amorphous In-Ga-Zn oxide (In:Ga:Zn = 1:1:4), In atom (neighbours O at 2.03 and 2.05 Å; H at 2.30 Å; nearest metal Zn at 3.17 Å; 2.3 Å from the defect) with the most spin in its sphere at an O vacancy holding one H (charge 0; as H on metal; the missing O was bonded to 1 In and 2 Zn; nearest metals Zn at 1.8 Å, Zn at 1.9 Å, In at 2.5 Å, Zn at 2.8 Å and In at 3.0 Å) / LAK on r²SCAN geometries (remark: not checked against measurements; a learned potential made the glass; the isotropic part lacks core polarization; this form is never the stable one in HSE06) / isotropic ¹¹⁵In HFCC 6652 MHz / ¹¹⁵In HFCC (smallest-magnitude principal component) 6543 MHz / intermediate-magnitude principal value of the ¹¹⁵In hyperfine tensor 6554 MHz / largest-magnitude principal value of the ¹¹⁵In hyperfine tensor 6858 MHz